DFT results

Formula & Symmetry & Theory & Result \\
\hline
Y$_{9}$Ga$_{5}$S$_{21}$ (yttrium gallium sulfide) & R3, No. 146 & r2SCAN & cell volume per atom 21.2 Å3/atom \\
SrPtP$_{2}$O$_{7}$ & Imma, No. 74 & r2SCAN & elastic constant C$_{44}$ 47.8 GPa; elastic constant C$_{55}$ 28.7 GPa; elastic constant C$_{66}$ 21.6 GPa \\
Cs$_{2}$Li$_{2}$SiS$_{4}$ & P-1, No. 2 & r2SCAN+rVV10 & first-neighbor distance r(Si–S) 2.09 angstrom; first-neighbor distance r(Li–S) 2.37 angstrom; first-neighbor distance r(Cs–S) 3.40 angstrom \\
PbZrCl$_{6}$ (lead zirconium chloride) & C2/m, No. 12 & r2SCAN+rVV10 & mean atoms-in-molecules (AIM) basin volume for Pb 24.2 Å3; mean atoms-in-molecules (AIM) basin volume for Zr 11.7 Å3; mean atoms-in-molecules (AIM) basin volume for Cl 31.8 Å3 \\